Computed values

Task: estimate the PET-OMat-S+D3(BJ) (machine-learned potential) result for a neutral H interstitial in InGaN2 (P3m1) (under -1% of biaxial strain in the (0001) plane (on the ordered crystal's own axes), 36-atom cell, from the pure elements).
Answer: formation energy 0.6 eV

Task: estimate the PBEsol result for a neutral vacancy on the B sublattice (site 1 of 2) in Ti2TaNbB8 (Pmmm, orthorhombic) (vs. pure elements, 24 atoms/cell).
Answer: formation energy 1.5 eV

Q: What does SevenNet-0 (machine-learned potential) give for a neutral Al vacancy in YScAlN3 (P3m1) (24-atom cell, from the pure elements)?
A: The formation energy is 7.1 eV.

Task: estimate the PBEsol result for a neutral vacancy on the F sublattice in AlF3 (aluminium fluoride) (Pm-3m, cubic) (32-site supercell, μ_F at the F-rich limit).
Answer: formation energy 6.9 eV

Q: What does optB88-vdW give for a neutral Mo antisite on the Se site (next to 3 W) in ordered W0.5Mo0.5Se2 (P-6m2, hexagonal) (vs. pure elements, 24 atoms/cell) (remark: doubtful: it includes the strain energy of another functional's geometry)?
A: The formation energy is 4.8 eV.

Q: What does WC give for a neutral Te antisite on the Pb site (site 5 of 6) in ordered PbSe0.5Te0.5 (P1, triclinic) (vs. pure elements, 24 atoms/cell) (remark: doubtful: it includes the strain energy of another functional's geometry)?
A: The formation energy is 1.7 eV.

Q: What does rVV10 give for a neutral vacancy on the Si sublattice (site 2 of 5) in ordered Ge0.5Si2.5N4 (Pm, monoclinic) (vs. pure elements, 28 atoms/cell) (remark: doubtful: it includes the strain energy of another functional's geometry)?
A: The formation energy is 10.9 eV.

Q: What does r2SCAN give for a neutral O interstitial defect in ZrSiC2 (R3m, rhombohedral) (vs. pure elements, 64 atoms/cell)?
A: The formation energy is -2.7 eV.